| Formula | Case | Functional | Remark | Result |
|---|---|---|---|---|
| CFO* dissociation to CO* + F* at the (100) surface of iridium | - | harmonic transition-state theory on RPBE//rev-vdW-DF2 | - | base-10 logarithm of the forward reaction rate constant in s⁻¹ at 200 °C 10.2; base-10 logarithm of the forward reaction rate constant in s⁻¹ at 300 °C 10.7; base-10 logarithm of the forward reaction rate constant in s⁻¹ at 400 °C 11.1; lg(k<sub>rev</sub>/s⁻¹) at 300 °C, site-normalised, unit coverages 2.4 |
| the reaction CHCHCCHO* + O* → CHCHCCO* + OH* on Rh(100) | - | harmonic transition-state theory on rev-vdW-DF2 | this method missed its lab check on barriers | log10 of the forward rate constant in s⁻¹ at 200 °C, per site at unit coverages -2.2; log10 of the forward rate constant in s⁻¹ at 300 °C, per site at unit coverages 0.5; log10 of the forward rate constant in s⁻¹ at 400 °C, per site at unit coverages 2.3; lg(k<sub>rev</sub>/s⁻¹) at 300 °C, site-normalised, unit coverages 0.8 |
| the reaction H2O* → OH* + H* on Ru(0001) precovered with 11.8 F per nm² | 1.02 nm² cell | harmonic transition-state theory on RPBE//rev-vdW-DF2 | the barrier may be too high, as the path starts above the reactants' lowest state | base-10 logarithm of the forward reaction rate constant in s⁻¹ at 200 °C -10.1; base-10 logarithm of the forward reaction rate constant in s⁻¹ at 300 °C -6.0; base-10 logarithm of the forward reaction rate constant in s⁻¹ at 400 °C -3.1; lg(k<sub>rev</sub>/s⁻¹) at 300 °C, site-normalised, unit coverages 8.5; log10 of the reactive sticking probability at 300 °C, assuming no blocking by the layer -16.1 |
| the reaction MoBr4* → MoBr3* + Br* on Mo(110) precovered with 14.3 Zn per nm² | 1.12 nm² cell | harmonic transition-state theory on rev-vdW-DF2 | this method missed its lab check on clean surfaces' barriers; may be too fast, as any rise to the separated fragments isn't counted | base-10 logarithm of the forward reaction rate constant in s⁻¹ at 200 °C 8.2; base-10 logarithm of the forward reaction rate constant in s⁻¹ at 300 °C 9.1; base-10 logarithm of the forward reaction rate constant in s⁻¹ at 400 °C 9.7; log₁₀ of the surface reaction probability per collision from the gas phase at 300 °C 0.0 |